*SiCl$_3$F → *SiCl$_2$F + *Cl on NiSi$_2$(111) (Si-terminated) / harmonic transition-state theory on optB88-vdW//rev-vdW-DF2 (remark: the same calculation in rev-vdW-DF2 missed its lab check on barriers) / lg(k$_{fwd}$/s⁻¹) at 200 °C: 4.5 / lg(k$_{fwd}$/s⁻¹) at 300 °C: 5.8 / lg(k$_{fwd}$/s⁻¹) at 400 °C: 6.7 / log10(k$_{rev}$/s⁻¹) at 300 °C, per site at unit coverages: -2.3 / log₁₀ of the surface reaction probability per collision from the gas phase at 300 °C: -6.3
Zr_Hf at the 180° domain wall on (010) in polar orthorhombic Hf$_{0.5}$Zr$_{0.5}$O$_2$ (space group Pca2_1), with the tetragonal pattern reversed and the polar layers in register, which is locally Pbca, cations ordered in planes that alternate along c, at +1% biaxial strain across the polar axis, charge 0, defect at (0, 0, 0) of the non-polar parent's cell, one defect per 53 Å² of wall / LDA on r²SCAN+rVV10 geometries (remark: not checked against measurements) / E$_{bind}$ (defect–wall, positive when attractive): 0.001 eV / absolute domain-to-domain energy difference of the defect: 0.001 eV
amorphous mixed oxide of indium, gallium and zinc in the atomic proportions 4:1:1, O atom (bonded to 3 In; to 4 In without the defect; 3.24 Å from the defect) at an O vacancy holding two H (charge +2; as one H on metal and a hydroxyl; the missing O was bonded to 3 In and 1 Ga; nearest metals In at 2.2 Å, In at 2.2 Å, In at 2.3 Å, Ga at 2.4 Å and In at 3.1 Å) / r2SCAN (remark: such values missed their lab check; a learned potential made the glass) / ¹⁷O C_Q: 3.68 MHz / EFG asymmetry parameter η: 0.27
alpha-quartz SiO$_2$ (P3$_2$21), complex formed by substitutional Mg on the Si site and substitutional N on the O site, charge 0, spin 1/2, about C1 symmetry, nucleus: Si with 4 O at 1.60 to 1.71 Å, 2.87 Å from the atom with the most spin / r²SCAN on HSE06 geometries (remark: the isotropic part lacks core polarization) / ²⁹Si isotropic hyperfine coupling constant: -3.01 MHz / b(²⁹Si) (A∥ = a + 2b): -2.11 MHz
oxidative attack of peracetic acid on the Si–Ge bond of SiH(GeH$_3$)(OH)–GeH$_3$ (a cluster mimicking SiGe) in aqueous medium, 3 additional explicit water molecules, 1 M etchant, stepwise oxidation / ωB97M-V/C-PCM//B3LYP-D4 (remark: this method missed its lab check; in ωB97M-V/SMD it lies below a neighboring minimum, so is no barrier from that side) / Gibbs free energy of the first transition state (Si-O bond formation and 2 H transfers) relative to the separated reactants at 25 °C: 80.7 kJ mol⁻¹ / free energy of the second transition state (2 hydrogen transfers) with respect to the isolated reactants at 25 °C: 73.3 kJ mol⁻¹
gas-phase reaction SbH2(NEtMe) → SbH2(NHMe) + C2H4 / PBE0-D3(BJ) / absolute value of the TS imaginary frequency: 1230 cm⁻¹ / r‡(C···H), breaking: 1.681 angstrom / r‡(N···C), breaking: 1.544 angstrom / TS N-H bond distance (bond being made): 1.159 angstrom
the gas-phase dissociation MoO2(NEt2) → MoO(NEt2) + O / B2GP-PLYP-D3(BJ)//ωB97X-D3(BJ) (remark: not checked against measurements) / bond dissociation energy at 0 K: 6.87 eV
splitting of surface-bound NO into adsorbed nitrogen and oxygen atoms on Ru(10$\bar{1}$1) / optB88-vdW//rev-vdW-DF2 (remark: not checked against measurements) / energy change of the surface reaction, each species adsorbed on its own: -2.18 eV
gaseous GaF3(NCMe), name: (acetonitrile)trifluorogallium / ωB97X-D3(BJ) / zero-point vibrational energy: 1.465 eV
isolated neutral B–Sb diatomic system, state: lowest found, energy reference: free atoms / scalar-relativistic CCSD(T) (remark: not checked against measurements) / interaction energy at a separation of 0.9 Å: 74.22 eV / interaction energy at a separation of 1 Å: 47.94 eV / interaction energy at a separation of 1.1 Å: 31.07 eV / interaction energy at a separation of 1.2 Å: 19.73 eV / interaction energy at a separation of 1.3 Å: 11.93 eV / interaction energy at a separation of 1.4 Å: 6.575 eV
N$_2$O(ads) on Ir(111) / detailed balance with unit sticking on rev-vdW-DF2 (remark: this method missed its lab check on binding energies) / log10 of the thermal desorption rate constant k$_{des}$ in s⁻¹ at 200 °C: 10.4 / log10 of the thermal desorption rate constant k$_{des}$ in s⁻¹ at 300 °C: 11.4 / log10 of the thermal desorption rate constant k$_{des}$ in s⁻¹ at 400 °C: 12.1
initially bare m-HfO$_2$($\bar{1}$11) at an oxygen replacement density of 6.9 nm⁻², with 2 Cl taking the place of each O, 1.31 nm² surface cell / HSE06//r²SCAN+rVV10 (remark: a rebuilt layer, which a real surface needn't reach) / E$_v$ of the slab's upper half relative to E$_{vac}$: -8.91 eV / E$_{LUMO}$ − E$_{vac}$ for the upper half of the slab: -4.32 eV
amorphous mixed oxide of indium, gallium and zinc in the atomic proportions 1:1:2, Zn atom (with a share of the trapped electrons; neighbours O at 1.98, 2.00 and 2.12 Å; nearest metal Zn at 2.74 Å; 4.29 Å from the defect) at interstitial H (charge -1; as a hydroxyl; nearest metals Zn at 2.4 Å, Zn at 2.4 Å, Zn at 2.5 Å, Ga at 2.8 Å and In at 3.0 Å) / r2SCAN (remark: not checked against measurements; a learned potential made the glass; it may ionize in a larger cell; metals trap two of the electrons, and in HSE06 such forms are almost never as stable as charge +1; without the cell's charged background, about 0.2 eV higher per unit of positive charge; with the core hole its sign may differ) / initial-state Zn 1s core-level shift (CLS) from the mean Zn binding energy in the defect-free film: 0.74 eV / defect-induced initial-state shift in the Zn 1s binding energy of the same atom: 0.58 eV
amorphous mixed oxide of indium, gallium and zinc in the atomic proportions 2:1:2, O atom (bonded to 3 In; 3.73 Å from the defect) at interstitial H (charge -1; as a hydroxyl; nearest metals In at 2.6 Å, In at 2.6 Å, Zn at 2.7 Å, Zn at 2.8 Å and Zn at 3.0 Å) / r2SCAN (remark: not checked against measurements; a learned potential made the glass; it may ionize in a larger cell; metals trap two of the electrons, and in HSE06 such forms are almost never as stable as charge +1; includes a lasting rearrangement of the glass; without the cell's charged background, about 0.2 eV higher per unit of positive charge; with the core hole its sign may differ) / initial-state O 1s core-level shift (CLS) from the mean O binding energy in the defect-free film: -0.04 eV / defect-induced initial-state shift in the O 1s binding energy of the same atom: 0.11 eV
gaseous [TaF5]2 / PBE0-D3(BJ) / μ: 0.00 D / HOMO energy level: -12.50 eV / calculated E$_{LUMO}$ − E$_{HOMO}$: 9.38 eV / zero point energy: 62.7 kJ mol⁻¹ / S°_298: 523 J/(mol K) / harmonic wavenumber of the most intense infrared absorption: 697 cm⁻¹
I-loss channel forming PO$_2$⁻ in DEA to gaseous PO$_2$I / CCSD(T)//ωB97X-D3(BJ) (remark: not checked against measurements) / thermodynamic energy threshold E$_{thr}$ at 0 K: -1.26 eV